Simulation summary

Within r²SCAN, PaMn₃Na₄Se₈ (space group R3̄m, no. 166) is found to have a computed band gap of 0.00 eV.
Within r2SCAN+rVV10, PtRb₂I₂Br₄ (space group I4/mmm, no. 139) is found to have a computed band gap of 0.75 eV.
CoS₂O₈ (space group P1, no. 1) was studied in HSE, where its computed band gap equals 1.41 eV.
Within HSE, Cu₂Mg₂Sr₃As₄ (space group P3̄m1, no. 164) is found to have a computed band gap of 1.00 eV.
C₆H₁₅AgF₆N₃P (space group P1̄, no. 2) was studied in HSE, where its computed band gap equals 5.24 eV.
Tm5Ge3C (space group P63/mcm) was studied in r²SCAN (remark: 4f levels left out), where its computed band gap equals 0.00 eV.
Within HSE, Sc₂GeSe₄ (space group Fd3̄m, no. 227) is found to have a computed band gap of 1.25 eV.
LaLiCsCl₅ (space group C2/c, no. 15) was studied in HSE, where its computed band gap equals 6.29 eV.